formula; symmetry; system; functional; remark; result
Rh₂Si; Pnma; -; GGA-PBEsol; not checked against measurements; "ballistic conductance per unit area across the (111) plane 0.552 ×10¹⁵ S/m²; mean ballistic G/A, averaged over all planes 0.571 ×10¹⁵ S/m²"
reaction Ta(CH3O)5(g) + 3 Al(CH3)3(g) → Al3Ta(s) + 3/2 CH3OH(g) + 7/2 CO(g) + 9 CH4(g); -; -; RPBE//rev-vdW-DF2; this method missed its lab check, putting depositions too far uphill; "reaction energy from total electronic energies 0.63 eV; ΔG_rxn (200 °C, each gas at 1 bar) -5.11 eV; ΔG_rxn (300 °C, each gas at 1 bar) -6.22 eV; ΔG_rxn (400 °C, each gas at 1 bar) -7.30 eV"
aqueous [Ga(C2H6O7P2)(OH)(H2O)3]; -; "octahedral, singlet, ligand bound by 2 phosphoryl O, protonated at alcohol O and phosphoryl O ×2; ligand, in any protonation state: 1-hydroxyethane-1,1-diphosphonate"; ωB97M-V/SMD//B3LYP-D4 with no outer waters; -; "lowest Wiberg bond order from Ga to the ligand's phosphoryl O 0.45; highest Wiberg bond order from Ga to the ligand's phosphoryl O 0.46; Wiberg index for the gallium–hydroxide bond 0.56; minimum Ga–water Wiberg bond order 0.34; highest WBI among the Ga–H2O bonds 0.37"
gas-phase EI fragmentation pathway MoF₄Cl + e⁻ → MoF₄ + Cl⁺ + 2e⁻; -; -; ωB97M-V//ωB97X-D3(BJ); not checked against measurements; thermochemical threshold at 0 K 15.55 eV
Y₂Al₃Si₂; C2/m; r2SCAN-optimized geometry with lattice parameters b < c < a; r²SCAN + spin-orbit coupling + Boltzmann transport with a constant relaxation time; the same calculation in r2SCAN missed its lab check on Hall coefficients for a constant mean free path; direction-averaged ordinary low-field Hall coefficient R_H at 295 K (negative for electrons) 4.91 ×10⁻¹⁰ m³/C
Mg+Nb co-substituted rocksalt GaN (cation-site fractions: 8.33% Mg, 4.17% Nb); -; zero pressure, one Ga₄₂Mg₄Nb₂N₄₈ SQS; DFT-LDA; the same calculation in r2SCAN+rVV10 missed its lab check; energy relative to the wurtzite phase 694.9 meV per formula unit
Ni₂Si; Pnma; Si vacancy; PBEsol + dilute-defect thermodynamics; the same calculation in r2SCAN missed its lab check on diffusion in compounds; "apparent defect formation energy at 300 °C, stoichiometric composition 1.13 eV; effective defect formation energy E_f,eff from the local Arrhenius slope of concentration at 300 °C, off-stoichiometric with 0.2 at.% excess Ni 0.52 eV; effective defect formation energy E_f,eff from the local Arrhenius slope of concentration at 300 °C, off-stoichiometric with 0.2 at.% excess Si 2.73 eV"
clean α-Al₂O₃(0001) surface; -; "C atom (in C2H5; bonded to 3 H and C) of reacted GaEt3 (split into C4H10Ga (on Al and O) and C2H5 (on Al)), 0.73 nm⁻² coverage"; r²SCAN ΔSCF on r²SCAN+rVV10 geometries; "its lab check passed, but had no case like this; other products may be lower"; C 1s XPS peak position on a binding-energy scale zeroed at the adsorbate-free surface's vacuum level and calibrated with one measured line 289.12 eV
β-phase Si₃N₄ (0001) surface functionalized with OH at 6.0 groups/nm² and NH at 6.0 groups/nm²; -; etch step (*N)2(*NH)Si(OH) + HF(g) + NH3(g) → (*N)(*NH)SiF(OH) + *NH + NH3(g) (HF breaking the Si-N back bond (to *N), with NH3 as the proton's relay), 1.50 nm² supercell; r²SCAN+rVV10; "the saddle covers only a later part of the step; the surface is metastable, as it has a lower form; charges from the smooth valence density"; "net Bader charge on the Si atom involved in the reaction at the transition state 3.11 e; net Bader charge on the F atom involved in the reaction at the transition state -0.84 e"
anatase (TiO₂); -; interstitial Al; HSE06 hybrid DFT; "a lower state may be missing; a further charge may be stable; this method missed its lab check"; "highest stable defect charge state 3 e; lowest value of q among the stable charge states 0.00 e"
gas-phase dissociation GeH2(OMe2) → GeH(OMe2) + H; -; -; CCSD(T)//ωB97X-D3(BJ); not checked against measurements; bond dissociation energy at 0 K 3.03 eV
a-InGaZnO (In:Ga:Zn = 2:2:1); -; Ga atom (bonded to 5 O at 1.82 to 2.07 Å), pristine structure from quench run 7; r2SCAN meta-GGA; "such values missed their lab check; a learned potential made the glass"; "⁷¹Ga C_Q -16.5 MHz; quadrupole asymmetry parameter η 0.68"
CoCp(CO)2 adsorbed on α-cristobalite SiO2(101) with 4.9 single silanols per nm²; -; intact molecule, surface coverage 0.61 nm^-2; r²SCAN+rVV10; -; "net Bader charge of the adsorbate 0.07 e; adsorption-induced vacuum level shift -0.54 eV"
EI fragmentation of gaseous Ni(C₂H₄) to Ni⁺ (Ni(C₂H₄) + e⁻ → Ni⁺ + C₂H₄ + 2e⁻); -; -; r²SCAN-D4//ωB97X-D3(BJ); not checked against measurements; thermochemical threshold at 0 K 9.83 eV
MgO; Fm-3m; interstitial C, neutral, 2 unpaired electrons, 1e20 defects/cm³; r²SCAN + T-matrix and Boltzmann transport; "this method missed its lab check; leaves out scattering by the defect's spin or reorientation"; "suppression of the phonon thermal conductivity at 300 K 27 %; added lattice thermal resistivity Δ(1/κ_L) at 300 K 7.0 m K/kW"
bare (111) face of copper; -; bis(cyclopentadienyl)ruthenium adsorbed, 0.88 nm² surface unit cell; optB88-vdW//r²SCAN+rVV10; not checked against measurements; adsorption energy for molecular (undissociated) adsorption, negative if favourable -0.68 eV
an isolated pair of neutral V and Re atoms; -; lowest electronic state found, head-on collision, by centre-of-mass energy; scalar-relativistic r²SCAN; "not checked against measurements; r2SCAN's free V atom has a configuration that isn't the lowest in CCSD(T); lacks spin-orbit coupling, which matters here"; "closest-approach distance at 1 eV 1.532 Å; closest-approach distance at 3 eV 1.486 Å; closest-approach distance at 10 eV 1.384 Å; closest-approach distance at 30 eV 1.240 Å; closest-approach distance at 100 eV 1.037 Å"
CsTe₂O₆; Fd3̄m; r2SCAN-relaxed structure; HSE06 hybrid DFT; its Fermi surface is small, so slight doping could change this greatly; "ballistic conductance per unit area across the (001) plane 0.0417 ×10¹⁵ S/m²; ballistic conductance per unit area across the (110) plane 0.0460 ×10¹⁵ S/m²; ballistic conductance per unit area across the (111) plane 0.0479 ×10¹⁵ S/m²"
gas-phase dissociative ionization e⁻ + MoMeF4 → MoMeF3 + F⁺ + 2 e⁻; -; -; PBE0-D3(BJ)//ωB97X-D3(BJ); not checked against measurements; thermochemical threshold at 0 K 21.43 eV
vacancy of Mo in free-standing monolayer MoS2 (2H) under 2% biaxial compression; -; -; rev-vdW-DF2; such values missed their lab check; "transition level ε(0/+) measured from the VBM -0.05 eV; transition level ε(0/+) measured down from the CBM 1.86 eV; vacuum-referenced (+1/0) charge transition level -6.11 eV; transition level ε(-/0) measured from the VBM 1.14 eV; transition level ε(-/0) measured down from the CBM 0.67 eV; vacuum-referenced (0/-1) charge transition level -4.93 eV"
HfO₂ (amorphous, 6.7 surface OH per nm²); -; "Cl atom (bonded to Zr, and to Hf of the surface; Cl-Zr 2.66 Å, Cl-surface Hf 2.68 Å) of intact adsorbed ZrCl4, 0.84 nm⁻² coverage"; r²SCAN on r²SCAN+rVV10 geometries; "one small patch, and a learned potential made the glass; a bond of the surface opens"; "ground-state partial charge on Cl from Bader analysis -0.71 e; final-state Bader charge of Cl, including the core-hole charge 0.02 e; number of electrons gained by the adsorbate on core-hole formation from Bader analysis, which overestimates the charge transfer 0.24"
reactant complex of the gas-phase ligand exchange Cu(iPr-amd) + SiH2Cl2 → CuCl + SiH2ClN(C(CH3)(NCH(CH3)2))(CH(CH3)2); -; "singlet; iPr-amd: N,N'-diisopropylacetamidinate"; r²SCAN-D4//ωB97X-D3(BJ); not checked against measurements; H_rel (298 K, separated reactants as zero) -131.0 kJ mol⁻¹
an intermediate of the gas-phase ligand exchange Cu(P(CH3)3)(acac) + AlH3 → CuH(P(CH3)3) + AlH2(acac); -; "singlet, with both the old and the new bonds; acac: acetylacetonate"; ωB97X-D3(BJ); -; "entropy minus the summed entropies of the isolated reactants, all at 1 bar and 298 K -168.3 J/(mol K); r(Cu–Al) for the extra bond linking the two reactants 2.56 Å; Mayer bond order for the additional inter-reactant Cu-Al bond 0.25; total Hirshfeld charge of the reactant 1 fragment 0.28 e"
bare (110) face of molybdenum; -; "reaction MoO2Cl2 → MoO2Cl* + Cl* at a full inhibitor layer of ethanethiol (bound by EtSH → C2H5S* + ½ H2; 5.9 per nm²), less one molecule per cell,, 1.54 nm² surface unit cell"; rev-vdW-DF2//r²SCAN+rVV10; "not checked against measurements; from a constrained structure, not a true saddle; the top may be a constrained point on the way into the layer"; energy of the transition state with respect to the separated reactants -0.82 eV
β-Ga₂O₃(001) slab in vacuum (6 cation layers, bulk space group C2/m); -; 2×1 slab supercell, top and bottom each binding 4 HF per 37 Å² cell, (hkl) in the 12.2 × 3.0 × 5.8 Å setting; r²SCAN+rVV10; not checked against measurements; "Bader partial charge averaged over surface oxygen atoms bridging 3 cations -1.29 e; mean bond distance from surface O to its 4 nearest-neighbor cations 2.01 Å; Bader partial charge averaged over surface oxygen atoms bridging 4 cations -1.31 e; mean surface M–(μ_2-OH) distance 1.90 Å; average Bader charge on surface OH groups coordinated to 2 metal atoms -0.61 e; mean q_Bader of H₂O at the surface (cation coordination number 0) 0.08 e"
Sn-on-B substitutional defect paired with a neighbouring H adatom in unsupported monolayer h-BN; -; -; r²SCAN+rVV10 + spin-orbit coupling; such values missed their lab check; "transition level ε(-/0) measured from the VBM 4.30 eV; vacuum-referenced (0/-1) charge transition level -1.74 eV"
bare Ru(0001); -; tetrakis(tert-butoxo)hafnium adsorbed, 1.57 nm² cell; transition-state theory on optB88-vdW//r²SCAN+rVV10; not checked against measurements; "molecular desorption activation energy from the local Arrhenius slope at 250 °C 2.42 eV; log10(k_des/s⁻¹) for molecular desorption at 150 °C -6.2; log10(k_des/s⁻¹) for molecular desorption at 250 °C -0.7; log10(k_des/s⁻¹) for molecular desorption at 350 °C 3.0; log10(k_des/s⁻¹) for molecular desorption at 450 °C 5.7"
gaseous WI; -; -; ωB97M-V//PBE0-D3(BJ); -; spin multiplicity of the ground state 6
amorphous In-Ga-Zn oxide (In:Ga:Zn = 1:1:4); -; "Zn atom (neighbours O at 1.93, 1.97 and 2.03 Å; nearest metal Zn at 2.89 Å; 1.68 Å from the defect) with the most spin in its sphere at an O vacancy (charge +1; the missing O was bonded to 1 In and 3 Zn; nearest metals Zn at 1.7 Å, Zn at 1.9 Å, In at 2.1 Å, Zn at 2.5 Å and Ga at 3.6 Å)"; LAK on r²SCAN geometries; "a learned potential made the glass; it may ionize in a larger cell; this form is never the stable one in HSE06"; "spin-up minus spin-down s-electron count in the atomic PAW sphere 0.054 electrons; p-orbital spin population in the atom's PAW sphere 0.046 electrons; on-site d spin population (PAW sphere) 0.009 electrons"
gaseous P(CF3); -; name: (trifluoromethyl)phosphorus; PBE0-D3(BJ)//ωB97X-D3(BJ); not checked against measurements; "VIE 10.66 eV; AIE (cation rearranges) 8.19 eV; electron affinity at the fixed neutral geometry 1.60 eV; EA_adiab 1.76 eV; vertical detachment energy of the anion 1.91 eV"
peroxide center from intrinsic hole trapping in amorphous InGaZnO₄ (q = +2); -; on atoms within a few Å of an O site at the top of the valence band, originally bonded to Zn at 1.89 Å, Zn at 1.98 Å, Zn at 2.00 Å, Zn at 2.00 Å, Fermi level at the conduction band minimum, against the perfect film; HSE06 hybrid DFT; "a learned potential made the glass; not checked against measurements, and a related check on crystals missed; one site in one model"; formation energy at charge +2 3.12 eV
gaseous RuF3Cl⁺; -; doublet, cation of: chlorotrifluororuthenium; ωB97X-D3(BJ); a ground state's spin is unsure; "ZPE 0.223 eV; lowest harmonic frequency 95 1/cm; highest ν_harm 815 1/cm"